Q: What does PBEsol on r2SCAN geometries give for Sb solute in ZrN (zirconium mononitride) (space group No. 225) (chemical potentials bounded by the elemental phases or spontaneous vacancy formation, competing compounds not considered) (remark: the same calculation in r2SCAN missed its lab check)?
A: The activation energy for Zr-vacancy-mediated diffusion at equilibrium under Zr-rich conditions, referenced to the most stable site is 7.35 eV, the Q (V_N mechanism, equilibrium, Zr-rich, from the most stable site) is 3.03 eV, the Q (V_Zr mechanism, equilibrium, N-rich, from the most stable site) is 3.99 eV and the activation energy for N-vacancy-mediated diffusion at equilibrium under N-rich conditions, referenced to the most stable site is 11.56 eV.

Q: What does rev-vdW-DF2 give for the band of the symmetric Si-C stretch of CH3 bonded to Si (mixed with the symmetric Si-O stretch of O bonded to two Si; one mode per cell) at the reacting site before the step O-SiMe3* + SiH(NMe2)3 → O-SiH(NMe2)2* + SiMe3(NMe2) (earlier: SiMe3(NMe2) binds at O-H and loses NMe2 as HNMe2) on (101)-oriented alpha-cristobalite SiO2 with 4.9 Q3 Si-OH surface sites per nm² (in-plane cell area of 1.6 nm²)?
A: The d_avg of the bonds involved in the stretching mode is 1.871 Å.

Q: What does LAK on r2SCAN geometries give for a Zn atom (bonded to 4 O; to 5 O without the defect; 2.51 Å from the defect) at an O vacancy (charge +2; the missing O was bonded to 2 In and 2 Zn; nearest metals In at 2.3 Å, In at 2.5 Å, Zn at 2.5 Å, Zn at 2.7 Å and Zn at 2.8 Å) in non-crystalline In–Ga–Zn oxide with [In]:[Ga]:[Zn] = 5:1:3 (remark: such values missed their lab check; a learned potential made the glass; includes a lasting rearrangement of the glass)?
A: The zinc-67 quadrupolar coupling C_Q is 20.3 MHz.

Task: estimate the HSE06 on r2SCAN+rVV10 geometries result for 6.25 cat.% Al-doped tetragonal (P42/nmc) ZrO2 with charge-compensating vacancies on 1.56% of the oxygen sites and the dopants filling consecutive cation planes perpendicular to the c axis of the polar phase (σ = 0, Zr30Al2O63 supercell) (remark: the same calculation in r2SCAN+rVV10 missed its lab check).
Answer: relative energy with respect to the ferroelectric Pca2_1 phase 11.5 meV per formula unit

Q: What does r2SCAN+rVV10//rev-vdW-DF2 give for SiH4 adsorbed on the Si-terminated Mo3Si(110) surface precovered with 17.7 Si atoms/nm² (in-plane cell area 1.35 nm²) (remark: the same calculation in rev-vdW-DF2 missed its lab check on clean surfaces; the search may have missed a lower arrangement of the layer; it binds differently on the clean surface)?
A: The shift in adsorption energy vs. the clean surface (positive if weaker) is 1.20 eV.

Q: What does optB88-vdW//rev-vdW-DF2 give for the reaction Ti(N(CH3)2)2Cl2* → Ti(N(CH3)2)2Cl* + Cl* on Si-terminated C54-TiSi2(111) precovered with 7.3 CH3 per nm² (in-plane cell area 1.36 nm²) (remark: the same calculation in rev-vdW-DF2 missed its lab check on clean surfaces' barriers; the layer has a lower arrangement that the search missed; the surface itself rearranges; counts from the reactant's rearranged layer; the top may be too high, as its layer is in a higher form than the reactant's; may include a further rebuilding of the surface)?
A: The ETS − E(gas-phase reactant) is 0.75 eV.

Task: estimate the r2SCAN+rVV10 result for the band of the rock of CH3 bonded to N (the 2nd highest in wavenumber of 3 such; 2 modes per cell) at the reacting site after the step SiMe3(NMe2) → SiMe3* + NMe2* on bare Ag(111) (1.2 nm² cell) (remark: such values missed their lab check in r2SCAN+rVV10; the product may have lower forms).
Answer: harmonic frequency ω of the band's lowest-frequency mode 1086 cm-1 and highest harmonic frequency in the band 1117 cm-1

Task: estimate the r2SCAN+rVV10 result for a single tungsten adatom on rhodium (111) subjected to 1.5% in-plane biaxial compression (remark: not checked against measurements; the slab's magnetism may be an artefact).
Answer: adatom migration barrier for hopping in the most favourable direction 0.434 eV

Q: What does r2SCAN on r2SCAN+rVV10 geometries give for a Mo atom (bonded to 2 O and 2 Cl, and to O of the surface) of intact adsorbed MoO2Cl2 on OH/H2O-terminated AlN(0001) (3:1, one adsorbate on each top Al atom) (at a coverage of 1.00/nm²) (remark: the slab has an unscreened polarization field; the surface is metastable, as it has a lower form)?
A: The ground-state q_Bader(Mo) is 2.54 e.

Task: estimate the r2SCAN on HSE06 geometries result for the C–Sc complex (C_i–Sc_Si) in 4H-silicon carbide (4H polytype, charge -2, spin 1/2, on the quasi-cubic site of Si, about Cs symmetry, nucleus: Si with 4 C at 1.73 to 1.88 Å, 1.73 Å from the atom with the most spin, mean of 2 alike) (remark: the isotropic part lacks core polarization).
Answer: isotropic HFCC of ²⁹Si 14.3 MHz and silicon-29 dipolar hyperfine coupling constant (A∥ − A_iso)/2 -1.18 MHz

Task: estimate the TASK on r2SCAN geometries result for rutile GeO2 (P42/mnm) with W on 4.17% of the Ge sites (1.5×10²¹ cm⁻³) (periodic array of neutral dopants, at the undoped r2SCAN lattice, site symmetry mmm, no spin-orbit coupling) (remark: not checked against measurements; another form is close in energy, and other methods may prefer it).
Answer: W contribution to the conduction band minimum 0.5 % and conduction band edge spin splitting (minority minus majority) 0.036 eV

Q: What does RPBE//r2SCAN+rVV10 give for the reaction Cu* + Br* + TMEDA(g) → Cu vacancy + CuBr(TMEDA)(g) (TMEDA = tetramethylethylenediamine) at a top Cu atom (originally bonded to 3 Br) on CuBr(110) surface (surface area of 1.78 nm² per cell) (remark: not checked against measurements; the whole slab distorted, so it may not be the real surface)?
A: The overall reaction energy per removed atom is 0.04 eV.

Task: estimate the HSE06 result for the Zn–Sn complex (Zn_Si–Sn_Si) in diamond cubic silicon (net magnetization 0 μB (q = 0), 1 μB (q = -1)) (remark: such values missed their lab check).
Answer: PL band width W(0 K) for electron capture by the 0 state 0.12 eV and emission bandwidth at 0 K for hole capture by a center of charge -1 0.11 eV

Q: What does HISS give for an O vacancy holding one H in amorphous In-Sn oxide (In:Sn = 9:1) (mean over sites) (remark: a learned potential made the glass; not checked against measurements)?
A: The ΔE per H for filling the vacancy from H2(g), q = 0 (empty) → +1 (filled), EF = E_CBM (negative = favorable) is -0.69 eV and the ΔE per H for filling the vacancy from H2(g), q = +2 (empty) → +1 (filled), EF = E_CBM (negative = favorable) is -0.39 eV.

Q: What does ωB97M-V/SMD//B3LYP-D4 give for the first transition state in the aqueous cleavage of the Ge-O bond of Ge(GeH3)(OH)2-OGeH3 (a cluster model of germanium's native oxide) by H2O2 (keeping its O-O bond) (3 further explicit waters, etchant at 1 mol/L, associative path; at this point: Ge-O forms and 2 H transfers)?
A: The Ge-O WBO (bond to leaving group) is 0.65, the IAO charge on the central Ge atom is 1.30 e, the IAO charge on the leaving O is -0.90 e and the Wiberg bond order of the Ge–O bond being formed is 0.36.

Task: estimate the HISS result for a Si vacancy near the interface of SiO2 on 4H-SiC(11-20) (0.7 Å into the 4H-SiC from interface 2, at a site bonded to 3 C + 1 O) (remark: one site in one model; the defect moves or rebonds away from this site; includes a wider rearrangement of the stack; its rebonding leaves an atom further out short of a bond; the same calculation in HSE06 missed its lab check).
Answer: +1/-1 CTL referenced to the 4H-SiC VBM 2.65 eV and -1/-2 CTL referenced to the 4H-SiC VBM 3.13 eV

Task: estimate the r2SCAN ΔSCF on r2SCAN+rVV10 geometries result for a B atom (bonded to 3 Cl, and to O of the surface) of intact adsorbed BCl3 on bare amorphous Al2O3 (coverage 0.90 per nm²) (remark: its lab check passed, but had no case like this; one small patch, and a learned potential made the glass; at best metastable, as a reacted form is lower; a bond of the surface opens).
Answer: BE(B 1s) relative to E_vac of the surface prior to adsorption (single-line experimental calibration) 199.18 eV

Task: estimate the r2SCAN with a full core hole result for a random O atom in non-crystalline In–Ga–Zn oxide with [In]:[Ga]:[Zn] = 3:2:1 (defect-free) (remark: such values missed their lab check; a learned potential made the glass).
Answer: mean O K-edge absorption onset over 64 sites (cross-section threshold 0.25 Mb, 1 eV broadening, calibrated to the measured ZnO peak) 531.95 eV, O K-edge onset (σ = 0.25 Mb, 1 eV broadening, calibrated to expt. ZnO peak, min. of 64 sites) 530.86 eV, highest O K-edge XAS onset energy among 64 sites (at a cross section of 0.25 Mb, broadened by 1 eV, aligned to the experimental ZnO peak) 532.92 eV, 1σ dispersion in the onset position of the oxygen K absorption edge over 64 sites 0.45 eV, average O K-edge NEXAFS onset energy (16 sites each bonded to 2 In and 1 Ga, 0.25 Mb cross-section criterion, 1 eV broadening, aligned using the experimental ZnO peak) 531.84 eV and average O K-edge NEXAFS onset energy (6 sites each bonded to 2 In and 2 Ga, 0.25 Mb cross-section criterion, 1 eV broadening, aligned using the experimental ZnO peak) 532.31 eV

Q: What does r2SCAN-D4//ωB97X-D3(BJ) give for the gas-phase dissociative electron attachment e⁻ + CrO2Et2 → CrO2Et + C2H5⁻ (remark: not checked against measurements; the double hybrid and the other functionals disagree)?
A: The thermochemical threshold Eth(0 K) is 2.40 eV.

Task: estimate the optB88-vdW on rev-vdW-DF2 geometries result for an ordered monolayer of the amine C6H7N (R-NH2 → RNH2*, R = phenyl) on bare CoSi2(111), ending in a Si-Co-Si trilayer (4.1 molecules/nm², 2 per cell) (remark: not checked against measurements; not every molecule is bonded to the surface).
Answer: energy change per molecule on reaction of the gas with the uncoated surface (negative if energy is released) -1.00 eV

Task: estimate the rev-vdW-DF2 result for the transfer of one chlorine atom from Si2Cl6* to the surface, leaving SiCl2SiCl3*, on Co/Si-terminated CoSi(100) at an initial coverage of 20.5 Co* per nm² (in-plane cell area 1.17 nm²) (remark: further bonds break past the saddle).
Answer: d(Si–Cl) at the transition state for the bond being cleaved 2.21 Å, rigid-slab imaginary frequency at the first-order saddle point, given as a positive number 103 cm-1, net atomic Bader charges summed over the adsorbate in the transition state -0.32 e and ZPE correction to the forward barrier -0.02 eV

Q: What does r2SCAN+rVV10 give for a wurtzite-phase ZnO (0001) layer between two grounded Zr (0001) contacts (8 cation planes thick, hcp Zr strained to fit the film, single domain, at the interface that the polarization points toward) (remark: not checked against measurements; an interface reacted)?
A: The interface distance d from the film's terminal cations to the electrode's first atomic layer is 2.11 Å, the interface-plane rumpling on the electrode side is 0.00 Å, the areal charge density σ of the nearer electrode half from Bader analysis is 21.98 e/nm², the avg. Bader charge, outermost film O is -1.51 e and the largest outward offset of the film's O from its terminal cation layer is 3.47 Å.

Q: What does r2SCAN + T-matrix give for Pt incorporated on the Mg sublattice in rock salt magnesia (charge-neutral, N↑ − N↓ = 2) (remark: not checked against measurements; leaves out scattering by the defect's spin or reorientation)?
A: The lowest frequency of resonant phonon scattering, identified from phase shifts, sharp or broad is 3.4 THz.

Task: estimate the LAK on r2SCAN geometries result for an O atom (bonded to 1 In, 1 Ga and 1 Zn at 1.80 to 2.39 Å) in non-crystalline In–Ga–Zn oxide with [In]:[Ga]:[Zn] = 1:4:1 (quenched structure 8, no defects) (remark: such values missed their lab check; a learned potential made the glass; the sign means little, as η is near 1).
Answer: oxygen-17 quadrupolar coupling C_Q 4.79 MHz